Simulation summary

compound & space group & system & functional & density of states within about 0.4 eV of the Fermi energy [states/eV per atom] \\
\hline
Ru2PtAl3 & Cmmm & neutral N interstitial, 24-atom cell & r2SCAN+SOC & 0.147 \\